{"compound": "LuNiGa2 intermetallic", "space_group": "Cmcm, orthorhombic", "method": "DFT (r2SCAN)", "density [g/cm3]": 9.518, "average nearest-neighbour interatomic distance [angstrom]": 2.540, "lattice parameter along the a axis [angstrom]": 4.056, "lattice parameter b [angstrom]": 9.815, "c-axis length [angstrom]": 6.541, "average Ga-site bond length (12 nearest neighbors) [angstrom]": 2.853}
{"compound": "In4Al2P5As", "space_group": "P3m1, trigonal", "method": "DFT (r2SCAN)", "density [g/cm3]": 4.232, "average nearest-neighbour interatomic distance [angstrom]": 2.475, "lattice parameter along the a axis [angstrom]": 4.090, "c-axis length [angstrom]": 20.12, "average Al-site bond length (4 nearest neighbors) [angstrom]": 2.444}
{"compound": "copper vanadium oxide CuVO3", "space_group": "Im-3, cubic", "system": "ε_biax = -1% in the (001) plane", "method": "DFT (r2SCAN)", "density [g/cm3]": 5.827, "average nearest-neighbour interatomic distance [angstrom]": 1.930, "d_min(V–first shell) [angstrom]": 1.885, "maximum first-shell V–neighbour separation r_max [angstrom]": 1.909, "out-of-plane strain ε_⊥ for the (001) orientation [%]": 0.710}
{"compound": "CoAgCu2Al6", "space_group": "P3m1", "method": "DFT (r2SCAN)", "density [g/cm3]": 5.090, "average nearest-neighbour interatomic distance [angstrom]": 2.459, "lattice parameter along the a axis [angstrom]": 4.137, "c-axis length [angstrom]": 10.03, "average Co-site bond length (11 nearest neighbors) [angstrom]": 2.590}
{"compound": "Ag2In2GaSn3 intermetallic", "space_group": "C222, orthorhombic", "system": "ε_biax = +2% in the (100) plane", "method": "DFT (r2SCAN)", "density [g/cm3]": 7.613}
{"compound": "Ni3AuN", "space_group": "Pm-3m", "method": "DFT (PBEsol)", "density [g/cm3]": 11.91, "average nearest-neighbour interatomic distance [angstrom]": 2.046, "lattice parameter along the a axis [angstrom]": 3.779, "average Ni-site bond length (2 nearest neighbors) [angstrom]": 1.890}
{"compound": "Zr2NbFe2 intermetallic", "space_group": "Immm, orthorhombic", "method": "DFT (PBEsol)", "density [g/cm3]": 7.811, "average nearest-neighbour interatomic distance [angstrom]": 2.507, "lattice parameter along the a axis [angstrom]": 3.715, "lattice parameter b [angstrom]": 5.298, "c-axis length [angstrom]": 8.362, "average Fe-site bond length (3 nearest neighbors) [angstrom]": 2.359}
{"compound": "Ca2GeF8", "space_group": "C2/m, monoclinic", "method": "DFT (r2SCAN)", "density [g/cm3]": 3.568, "average nearest-neighbour interatomic distance [angstrom]": 1.961, "lattice parameter along the a axis [angstrom]": 9.376, "lattice parameter b [angstrom]": 7.149, "c-axis length [angstrom]": 4.485, "β (conventional cell) [°]": 109.3}
{"compound": "HgF2", "space_group": "Pnma", "method": "DFT (r2SCAN)", "density [g/cm3]": 10.12, "average nearest-neighbour interatomic distance [angstrom]": 2.335, "lattice parameter along the a axis [angstrom]": 6.002, "lattice parameter b [angstrom]": 3.658, "c-axis length [angstrom]": 7.134, "average Hg-site bond length (7 nearest neighbors) [angstrom]": 2.394}
{"compound": "cadmium beryllium sulfide Cd2Be5S7", "space_group": "R3m, rhombohedral", "method": "DFT (r2SCAN)", "density [g/cm3]": 3.400, "average nearest-neighbour interatomic distance [angstrom]": 2.152, "lattice parameter along the a axis [angstrom]": 3.606, "c-axis length [angstrom]": 64.30, "average Be-site bond length (4 nearest neighbors) [angstrom]": 2.164}
{"compound": "Pd9NiSb2", "space_group": "P4/mmm", "method": "DFT (PBEsol)", "density [g/cm3]": 11.54, "average nearest-neighbour interatomic distance [angstrom]": 2.731, "lattice parameter along the a axis [angstrom]": 3.945, "c-axis length [angstrom]": 11.65, "average Sb-site bond length (12 nearest neighbors) [angstrom]": 2.803}
{"compound": "hafnium thallium gallium nitride Hf4TlGaN2", "space_group": "P-6m2, hexagonal", "method": "DFT (r2SCAN)", "density [g/cm3]": 13.13, "average nearest-neighbour interatomic distance [angstrom]": 2.423, "lattice parameter along the a axis [angstrom]": 3.226, "c-axis length [angstrom]": 14.26, "average Tl-site bond length (12 nearest neighbors) [angstrom]": 3.158}
{"compound": "Cr2N (dichromium nitride)", "space_group": "P4_2/mnm, tetragonal", "method": "DFT (r2SCAN)", "density [g/cm3]": 6.777, "average nearest-neighbour interatomic distance [angstrom]": 1.882, "lattice parameter along the a axis [angstrom]": 4.592, "c-axis length [angstrom]": 2.742, "average Cr-site bond length (3 nearest neighbors) [angstrom]": 1.917, "observed": "Cr2N (hexagonal, P-31m): density = 6.51 g/cm³ (theoretical)"}
{"compound": "bismuth aluminum oxide BiAlO3", "space_group": "P2_1/m, monoclinic", "method": "hybrid DFT (HSE06)", "density [g/cm3]": 7.157, "average nearest-neighbour interatomic distance [angstrom]": 1.877, "lattice parameter along the a axis [angstrom]": 5.903, "lattice parameter b [angstrom]": 3.616, "c-axis length [angstrom]": 6.553, "β (conventional cell) [°]": 109.6, "observed": "BiAlO3 (perovskite, R3c): density = 8.201 g/cm³ (from unit-cell volume)"}
{"compound": "Ru6CoRh intermetallic", "space_group": "Pm-3, cubic", "method": "DFT (r2SCAN)", "density [g/cm3]": 11.67, "average nearest-neighbour interatomic distance [angstrom]": 2.437, "lattice parameter along the a axis [angstrom]": 4.781, "average Rh-site bond length (12 nearest neighbors) [angstrom]": 2.680}
{"compound": "magnesium scandium zirconium oxide MgSc2ZrO6", "space_group": "R3, rhombohedral", "method": "DFT (r2SCAN)", "density [g/cm3]": 4.279, "average nearest-neighbour interatomic distance [angstrom]": 2.057, "lattice parameter along the a axis [angstrom]": 5.333, "c-axis length [angstrom]": 14.25, "average Zr-site bond length (6 nearest neighbors) [angstrom]": 2.115}
{"compound": "Ti4Ge3O", "space_group": "Cmmm, orthorhombic", "method": "DFT (r2SCAN)", "density [g/cm3]": 5.690, "average nearest-neighbour interatomic distance [angstrom]": 2.303, "lattice parameter along the a axis [angstrom]": 7.386, "lattice parameter b [angstrom]": 10.38, "c-axis length [angstrom]": 3.237, "average Ge-site bond length (6 nearest neighbors) [angstrom]": 2.634}
{"compound": "Ta4Cu5 intermetallic", "space_group": "I4/mmm, tetragonal", "method": "DFT (r2SCAN)", "density [g/cm3]": 13.00, "average nearest-neighbour interatomic distance [angstrom]": 2.668, "lattice parameter along the a axis [angstrom]": 8.707, "c-axis length [angstrom]": 3.509, "average Cu-site bond length (12 nearest neighbors) [angstrom]": 2.753}
{"compound": "MgRuPtIn intermetallic", "space_group": "P4/mmm, tetragonal", "method": "DFT (r2SCAN)", "density [g/cm3]": 11.16, "average nearest-neighbour interatomic distance [angstrom]": 2.745, "lattice parameter along the a axis [angstrom]": 4.547, "c-axis length [angstrom]": 12.53, "average Ru-site bond length (8 nearest neighbors) [angstrom]": 2.740}
{"compound": "Ca4SnSiO8", "space_group": "Cmmm", "method": "hybrid DFT (HSE06)", "density [g/cm3]": 4.294, "average nearest-neighbour interatomic distance [angstrom]": 1.967, "lattice parameter along the a axis [angstrom]": 5.336, "lattice parameter b [angstrom]": 11.87, "c-axis length [angstrom]": 5.315, "average Sn-site bond length (6 nearest neighbors) [angstrom]": 2.008}
{"compound": "scandium antimonide ScSb2", "space_group": "P4/nmm, tetragonal", "method": "DFT (PBEsol)", "density [g/cm3]": 6.646, "average nearest-neighbour interatomic distance [angstrom]": 2.985, "lattice parameter along the a axis [angstrom]": 4.080, "c-axis length [angstrom]": 8.662, "average Sc-site bond length (9 nearest neighbors) [angstrom]": 3.064}
{"compound": "titanium rhodium boride TiRh2B4", "space_group": "Immm, orthorhombic", "method": "DFT (PBEsol)", "density [g/cm3]": 7.700, "average nearest-neighbour interatomic distance [angstrom]": 1.988, "lattice parameter along the a axis [angstrom]": 3.077, "lattice parameter b [angstrom]": 3.253, "c-axis length [angstrom]": 12.80, "average Rh-site bond length (7 nearest neighbors) [angstrom]": 2.251}
{"compound": "WBO4", "space_group": "I-4, tetragonal", "method": "DFT (r2SCAN)", "density [g/cm3]": 4.552, "average nearest-neighbour interatomic distance [angstrom]": 1.521, "lattice parameter along the a axis [angstrom]": 5.527, "c-axis length [angstrom]": 6.178, "average W-site bond length (4 nearest neighbors) [angstrom]": 1.830}
{"compound": "Ta2CoCuAl4", "space_group": "R-3m", "method": "DFT (r2SCAN)", "density [g/cm3]": 8.450, "average nearest-neighbour interatomic distance [angstrom]": 2.508, "lattice parameter along the a axis [angstrom]": 4.418, "c-axis length [angstrom]": 20.66, "average Ta-site bond length (14 nearest neighbors) [angstrom]": 2.864}